{"compound": "Cs2RbCl3", "space_group": "#65", "method": "r2SCAN+rVV10", "formation energy from the elements [eV/atom]": -2.31}
{"compound": "GdOF", "space_group": "Pnma", "method": "a learned potential, harmonic, on a structure that the potential relaxed and DFT didn't", "frequency of the softest zone-centre optic mode with a machine-learning interatomic potential (negative when imaginary) [cm-1]": 78, "highest Γ-point phonon frequency without LO-TO splitting (machine-learning potential) [cm-1]": 546, "lowest phonon frequency at cell-doubling wavevectors from a machine-learning potential (negative if imaginary) [cm-1]": 51, "largest imaginary phonon frequency from a machine-learning potential (given as negative, 0 if none) [cm-1]": 0, "MLIP maximum phonon frequency [cm-1]": 565, "MLIP-predicted mean phonon wavenumber [cm-1]": 272}
{"compound": "SrBeF4", "space_group": "#141", "method": "r2SCAN0", "calculated lowest direct bandgap [eV]": 11.16, "crystallographic density Dx [g/cm3]": 3.52, "energy above the convex hull of competing phases [meV/atom]": 28}
{"compound": "Ba4XeF14", "space_group": "I4", "method": "HSE06", "magnetic moment [μB/atom]": 0.00}
{"compound": "CsMnFeTe3", "space_group": "#20", "method": "r2SCAN+rVV10", "calculated lowest direct bandgap [eV]": 0.69}
{"compound": "Sr2Au3P2I", "space_group": "#166", "method": "PBE", "formation energy from the elements [eV/atom]": -0.77}
{"compound": "TlCu2NbS4", "space_group": "#57", "method": "HSE06", "calculated lowest direct bandgap [eV]": 2.37, "calculated band gap including spin-orbit coupling [eV]": 2.27}
{"compound": "SiB2P2", "space_group": "P1", "system": "no spin", "method": "r2SCAN", "volume [Å³ per atom]": 13.1}